DFT results

Calculations on an O vacancy (charge +1; the missing O was bonded to 1 In, 1 Ga and 1 Zn; nearest metals Ga at 1.7 Å, In at 2.2 Å, Zn at 3.0 Å, Zn at 3.4 Å and Zn at 3.8 Å) in amorphous InGaZnO4 of low density (5.24 g/cm³) with HSE06 (remark: not checked against measurements; a learned potential made the glass) yield an energy relative to the mean of the two neighbouring charge states (positive if this form is never stable) of 0.70 eV.